| Compound | Symmetry | Method | Splitting between the top valence band and the next same-spin band [eV] |
|---|---|---|---|
| CsLuMnS3 | Cmcm | r2SCAN+rVV10 | 0.00 |
| Fr2NaAmF6 | Fm-3m | r²SCAN | 0.00 |
| RbLiReBr6 | P-31c | r2SCAN+rVV10 | 0.00 |
| Li2FeV(PO4)2 | P2_1/m | r2SCAN+U | 0.03 |